Computed values

When ScAlTa2O8 in No. 65 is calculated with r2SCAN (remark: doubtful), the electron effective mass is 1.09 m_e.
When Li2ZnSiS4 in No. 121 is calculated with HSE06, the electron effective mass is 0.28 m_e.
We ran PBEsol on MgZn4S3Te2 in No. 119 and found that its electron effective mass is 0.15 m_e.
When GaAl4P5 in No. 82 is calculated with r2SCAN (remark: doubtful), the electron effective mass is 0.33 m_e.
We ran r2SCAN+D4 on KAgCdS2 in No. 13 and found that its electron effective mass is 0.47 m_e.
We ran SCAN+rVV10 on Ca2CdWO6 in No. 146 and found that its electron effective mass is 1.26 m_e.
When K2SeS in No. 186 is calculated with optPBE-vdW, the electron effective mass is 0.56 m_e.
When NaLi3ZrSe4 in No. 215 is calculated with r2SCAN, the electron effective mass is 1.11 m_e.